Computed values

distorted form of the adsorbate-free c-TaN(100) surface, F atom (bonded to Ta of the surface; one of 2 alike) of reacted CF4 (split into CF2 (on Ta) and 2 × F (on Ta)), coverage 0.65 per nm² | r2SCAN+rVV10 (remark: the thin slab distorts; the surface is metastable, as it has a lower form; other products may be lower) | r(F_ads–Ta_surf): 1.91 angstrom | height above the topmost non-hydrogen atom of the adsorbate-free surface: 1.4 angstrom